DFT results

| compound | space group | theory | refractive index at long wavelengths | electronic permittivity | refractive index at 589 nm | birefringence at long wavelengths | birefringence at 589 nm | Abbe number |
|---|---|---|---|---|---|---|---|---|
| Ta$_{2}$Ag$_{3}$Cs$_{3}$S$_{8}$ | C2 | r2SCAN+rVV10 shifted to the HSE06 gap | 2.17 | 4.71 | 2.28 | 0.088 | 0.100 | 13 |